DFT results

We ran harmonic transition-state theory on r²SCAN+rVV10//rev-vdW-DF2 on the loss of one H atom from adsorbed CH3C(CH2)CH2 to the Al/Ir-terminated IrAl(110) surface, leaving CH3C(CH)CH2* and H* (remark: the same calculation in rev-vdW-DF2 missed its lab check on barriers) and found that its log10(kf/s⁻¹) at 200 °C is 7.3, its log10(kf/s⁻¹) at 300 °C is 8.4, its log10(kf/s⁻¹) at 400 °C is 9.2 and its 300 °C reverse rate constant per site at unit coverages, log10(k/s⁻¹) is 7.0. When the reaction Ru(C2H5)Cp(CO)2* + O* → Ru(cyclo[CCHCHCHCH])(C2H5)(CO)2* + OH* on Ru(0001) is calculated with harmonic transition-state theory on RPBE//rev-vdW-DF2, the log10 of the forward rate coefficient in s⁻¹ per surface site at 200 °C, for unit coverages of the reactants is -0.4, the log10 of the forward rate coefficient in s⁻¹ per surface site at 300 °C, for unit coverages of the reactants is 2.0 and the log10 of the forward rate coefficient in s⁻¹ per surface site at 400 °C, for unit coverages of the reactants is 3.6. We ran harmonic transition-state theory on optB88-vdW//rev-vdW-DF2 on the reaction Cu(cyclo[CH2CH2CHCHCH2CHCHCH])(hfac)* → Cu(hfac)* + cyclo[CH2CH2CHCHCH2CHCHCH]* on Al-terminated θ-CuAl2(001) (hfac: hexafluoroacetylacetonate) (remark: the same calculation in rev-vdW-DF2 missed its lab check on barriers; a pose with a barely broken bond is lower; the saddle has no imaginary mode on a rigid slab; further bonds break past the saddle) and found that its log10(kf/s⁻¹) at 200 °C is 1.3, its log10(kf/s⁻¹) at 300 °C is 3.4 and its log10(kf/s⁻¹) at 400 °C is 4.9. We ran harmonic transition-state theory on optB88-vdW//rev-vdW-DF2 on the reaction Si3H8* + Cl* → SiH3SiH2SiH2* + HCl* on Mo/Si-terminated tetragonal MoSi2(110) (remark: the same calculation in rev-vdW-DF2 missed its lab check on barriers; an adsorbate has partly split) and found that its log10 of the forward rate coefficient in s⁻¹ per surface site at 200 °C, for unit coverages of the reactants is 1.6, its log10 of the forward rate coefficient in s⁻¹ per surface site at 300 °C, for unit coverages of the reactants is 3.6 and its log10 of the forward rate coefficient in s⁻¹ per surface site at 400 °C, for unit coverages of the reactants is 5.0. We ran harmonic transition-state theory on RPBE//rev-vdW-DF2 on the reaction CCHCHCCCO* → CCHCHCC* + CO* on Ir(211) and found that its log10(kf/s⁻¹) at 200 °C is 13.0, its log10(kf/s⁻¹) at 300 °C is 13.1, its log10(kf/s⁻¹) at 400 °C is 13.1 and its 300 °C reverse rate constant per site at unit coverages, log10(k/s⁻¹) is -3.1. We ran harmonic transition-state theory on r²SCAN+rVV10//rev-vdW-DF2 on the reaction Mo((CH3)3CN)2(N(CH3)2)2* → Mo((CH3)3CN)(N(CH3)2)2* + (CH3)3CN* on Mo(110) precovered with 9.1 NH per nm² (supercell area of 1.75 nm²) (remark: the same calculation in rev-vdW-DF2 missed its lab check on clean surfaces' barriers; it may split as it lands; the layer rearranges into a higher form than its reference, and a lower one may exist; may be too fast, as any rise to the separated fragments isn't counted) and found that its log10(kf/s⁻¹) at 200 °C is -4.6, its log10(kf/s⁻¹) at 300 °C is -2.8 and its log10(kf/s⁻¹) at 400 °C is -1.5. When TaI2* + H* → TaI* + HI* on the N-terminated ε-TaN(10-11) surface is calculated with harmonic transition-state theory on rev-vdW-DF2 (remark: this method missed its lab check on barriers; no saddle, and the path may rise further), the log10 of the forward rate coefficient in s⁻¹ per surface site at 200 °C, for unit coverages of the reactants is -18.2, the log10 of the forward rate coefficient in s⁻¹ per surface site at 300 °C, for unit coverages of the reactants is -12.7, the log10 of the forward rate coefficient in s⁻¹ per surface site at 400 °C, for unit coverages of the reactants is -8.7 and the 300 °C reverse rate constant per site at unit coverages, log10(k/s⁻¹) is 7.2. We ran harmonic transition-state theory on r²SCAN+rVV10//rev-vdW-DF2 on the reaction SiH3F* → SiH3* + F* on Ni-terminated δ-Ni2Si(100) (axes b < a < c) (remark: the same calculation in rev-vdW-DF2 missed its lab check on barriers; it probably has a faster way to split; only an estimate, as no saddle converged) and found that its log10(kf/s⁻¹) at 200 °C is 3.0, its log10(kf/s⁻¹) at 300 °C is 4.6, its log10(kf/s⁻¹) at 400 °C is 5.8, its 300 °C reverse rate constant per site at unit coverages, log10(k/s⁻¹) is 6.4 and its log10 of the reactive sticking coefficient at 300 °C is 0.0. We ran harmonic transition-state theory on r²SCAN+rVV10//rev-vdW-DF2 on HCl* + O* → OH* + Cl* on an Al-terminated RuAl(100) slab (remark: the same calculation in rev-vdW-DF2 missed its lab check on barriers) and found that its log10 of the forward rate coefficient in s⁻¹ per surface site at 200 °C, for unit coverages of the reactants is 12.0, its log10 of the forward rate coefficient in s⁻¹ per surface site at 300 °C, for unit coverages of the reactants is 12.2, its log10 of the forward rate coefficient in s⁻¹ per surface site at 400 °C, for unit coverages of the reactants is 12.4 and its 300 °C reverse rate constant per site at unit coverages, log10(k/s⁻¹) is -3.7. We ran harmonic transition-state theory on optB88-vdW//rev-vdW-DF2 on CCHCHC(C)O(a) → CCHCHCC(a) + O(a) on the Rh(211) facet (remark: the same calculation in rev-vdW-DF2 missed its lab check on barriers) and found that its log10(kf/s⁻¹) at 200 °C is -1.0, its log10(kf/s⁻¹) at 300 °C is 1.5, its log10(kf/s⁻¹) at 400 °C is 3.3 and its 300 °C reverse rate constant per site at unit coverages, log10(k/s⁻¹) is 1.8. When ScBr_ad → Sc_ad + Br_ad on Al3Sc (111) (Al/Sc termination) is calculated with harmonic transition-state theory on optB88-vdW//rev-vdW-DF2 (remark: the same calculation in rev-vdW-DF2 missed its lab check on barriers), the log10(kf/s⁻¹) at 200 °C is 1.7, the log10(kf/s⁻¹) at 300 °C is 3.5, the log10(kf/s⁻¹) at 400 °C is 4.9 and the 300 °C reverse rate constant per site at unit coverages, log10(k/s⁻¹) is 11.8. We ran harmonic transition-state theory on r²SCAN+rVV10//rev-vdW-DF2 on Al(CH3)ClI(a) → Al(CH3)I(a) + Cl(a) on the Al-terminated (110) face of Al3Ta (remark: the same calculation in rev-vdW-DF2 missed its lab check on barriers; no saddle was found on the path) and found that its log10(kf/s⁻¹) at 200 °C is 8.3, its log10(kf/s⁻¹) at 300 °C is 9.3, its log10(kf/s⁻¹) at 400 °C is 10.0 and its log10 of the reactive sticking coefficient at 300 °C is 0.0.